Computed values

Within DFT-LDA, Sr-alloyed rock-salt MgO containing 2 Sr in place of Mg per 16 formula units (one quasi-random cell, stress-free) (remark: not checked against measurements) is found to have an energy relative to 0.875 rock-salt MgO + 0.125 rock-salt SrO of 241.1 meV per formula unit.